Calculated properties

Within DFT (PBEsol), Ga2Sc3N5 (C2/m) is found to have a mean atomic volume of 10.5 Å3/atom.